Computed values

* tetragonal SnBaO2Cl2 [P4mm]: DFT (PBEsol) (remark: doubtful) average DOS within approximately ±0.2 eV of the Fermi level 0.092 states/eV per atom
* trigonal Pb3SSe2 [P-3m1]: DFT-LDA formation energy -0.31 eV atom⁻¹
* tetragonal ordered W0.5Mo0.5O3 [P4mm], under biaxial strain of +1% in the (001) plane: HSE06@PBE calculated smallest valence-to-conduction band gap at the same k-point 1.799 eV
* CdHg4Te5 [I-4m2], +0.75% biaxial strain in the (100) plane: PET-OMat-S+D3(BJ) (machine-learned potential) volume per atom 35.4 Å³ per atom